Simulation summary

* cubic ScZrIrAg (110) (F4̄3m, cubic), 7.0-Å-thick slab: r2SCAN+SOC theoretical electronic band gap 0.00 eV
* SrCaMgAsSb (Cmc21), (110) surface, 8.7 Å film: HSE06 theoretical electronic band gap 1.25 eV